Calculated properties

Ta₂BaO₆ [Pbam], temperature: 300, mass of: Ba, mass: 87.6 by Boltzmann equation in r2SCAN, with Ba's mass set to 87.6 → κl,avg (300 K, BTE, r2SCAN, mass of one element modified) 5.05 W m⁻¹ K⁻¹, lattice thermal conductivity along the most conductive direction at 300 K (BTE, r2SCAN, atomic mass of one element changed) 9.74 W m⁻¹ K⁻¹, lowest directional κL at 300 K (r2SCAN, phonon BTE, mass of one element altered) 2.31 W m⁻¹ K⁻¹, ratio of maximum to minimum directional lattice thermal conductivity at 300 K from the Boltzmann transport equation with r2SCAN and an altered atomic mass for one element 4.22, isotopically pure average lattice thermal conductivity at 300 K (r2SCAN, BTE, one element's mass changed) 5.06 W m⁻¹ K⁻¹, r²SCAN BTE mode-averaged phonon linewidth normalized by frequency at 300 K with mass substitution on one element 2.75 %
Sc₂S₃ [R-3] by r2SCAN+rVV10 → B0 81 GPa
NaN3 [R-3m] by r2SCANh → calculated band gap Eg 5.29 eV
CrGaO₃ [R-3] by r2SCAN+U → shear modulus μ 108 GPa, Young's modulus E 280 GPa
A15 Nb3Al [Pm-3n] by r2SCAN, from the Fermi surface → average plasma frequency 4.36 eV
Sc₂CaS₄ [Pnma] by r²SCAN → B0 77 GPa
VLiOF₃ [P2₁] by r2SCAN+U, from the elastic constants → vL (polycrystal) 5.21 km s⁻¹, S-wave velocity VS of the polycrystalline aggregate 3.14 km s⁻¹, ΘD (elastic) 439 K
SiSeS [P2₁/c] by r2SCAN+rVV10 → crystallographic density Dx 3.12 g/cm3, energy relative to competing phases 2 meV per atom, atomization energy per atom 4.16 eV atom⁻¹; vs measured: SiSeS (phase not stated): density 2.63 g/cm³ (orthorhombic, shock-synthesised)
TiZrN [Pmmn] by r²SCAN → cell volume per atom 14.4 A^3/atom
Pt₃CdO₆ [Cmmm], temperature: 300 by HSE06 → lattice thermal conductivity along the c axis at 300 K (BTE, HSE06) 57.28 W m⁻¹ K⁻¹
PdNaF₃ [Pnma] by HSE06 → formation energy per atom -1.99 eV atom⁻¹
InSbTe3 [R3m] by r2SCANh → net magnetization 0.00 μB/atom